According to r2SCAN+rVV10, PbCd$_{2}$Te$_{4}$ in I$\bar{4}$2m has a compression modulus of 16 GPa.